DFT-r2SCAN run on monoclinic ordered K0.5Li0.5PO3 (space group #15) finished: electron mass (at 6° from [101]) = 0.56 m_e, electron mass (across that direction) = 0.57 m_e
r2SCAN+U run on Li5WO5 (space group C2/m) finished: electron mass (along b) = 0.68 m_e, electron mass (at 27° from [101]) = 1.0 m_e
DFT-r2SCAN run on tetragonal KBa2Ga2F11 (space group #139) finished: electron mass (in the ab plane) = 0.61 m_e, electron mass (along c) = 0.57 m_e
DFT-r2SCAN run on trigonal KTlHgF6 (space group #149) finished: electron mass (in the ab plane) = 0.63 m_e, electron mass (along c) = 0.94 m_e